Q: What does binary-encounter-Bethe (BEB) theory on Hartree-Fock orbitals with an ωB97M-V threshold give for gaseous RuF3(OH) (name: trifluoro(hydroxo)ruthenium) (remark: not checked against measurements; its ionization threshold is unsure; Hartree-Fock's electronic state may differ from DFT's; a ground state's spin is unsure)?
A: The total electron-impact ionization cross section at 100 eV is 7.96 Å², the total electron-impact ionization cross section at 200 eV is 7.42 Å², the total electron-impact ionization cross section at 500 eV is 4.96 Å² and the total electron-impact ionization cross section at 1000 eV is 3.17 Å².

Task: estimate the binary-encounter-Bethe (BEB) theory on Hartree-Fock orbitals with an ωB97M-V threshold result for gaseous CuF(NH2) (name: amidofluorocopper) (remark: not checked against measurements; Hartree-Fock's electronic state may differ from DFT's).
Answer: total electron-impact ionization cross section at 100 eV 6.12 Å², total electron-impact ionization cross section at 200 eV 5.90 Å², total electron-impact ionization cross section at 500 eV 4.19 Å² and total electron-impact ionization cross section at 1000 eV 2.77 Å²

Task: estimate the binary-encounter-Bethe (BEB) theory on Hartree-Fock orbitals with an ωB97M-V threshold result for gaseous HfCl3(OtBu) (name: (tert-butoxo)trichlorohafnium) (remark: not checked against measurements; Hartree-Fock's electronic state may differ from DFT's).
Answer: total electron-impact ionization cross section at 100 eV 23.6 Å², total electron-impact ionization cross section at 200 eV 18.8 Å², total electron-impact ionization cross section at 500 eV 11.0 Å² and total electron-impact ionization cross section at 1000 eV 6.68 Å²

Task: estimate the binary-encounter-Bethe (BEB) theory on Hartree-Fock orbitals with an ωB97M-V threshold result for gaseous HfMeCl3 (name: trichloro(methyl)hafnium) (remark: not checked against measurements; Hartree-Fock's electronic state may differ from DFT's).
Answer: total electron-impact ionization cross section at 100 eV 14.9 Å², total electron-impact ionization cross section at 200 eV 11.7 Å², total electron-impact ionization cross section at 500 eV 6.77 Å² and total electron-impact ionization cross section at 1000 eV 4.08 Å²